Computed values

When Ge3Si7 (space group Imm2) is calculated with r²SCAN, the mean atomic volume is 20.8 Å³/atom.